First-principles data

Formula & Symmetry & Case & Method & Remark & Result \\
\hline
NiO & - & 2D form & DFT-PBEsol & - & net spin moment 0.50 μB per atom \\
CsCl-type RuSi & Pm-3m & -1.5% biaxial strain in the (110) plane & DFT-r2SCAN & without LO-TO splitting & top zone-centre optical mode 284 cm-1 \\
monoclinic IrRu$_{3}$O$_{8}$ & C2/m & under biaxial strain of +0.75% in the (001) plane & DFT-PBEsol & - & volume per atom 10.4 Å³ per atom \\
rhombohedral Ga$_{2}$InLuO$_{6}$ & R3 & under biaxial strain of +1.6% in the (0001) plane & DFT-PBEsol & - & average electron effective mass 0.25 m₀ \\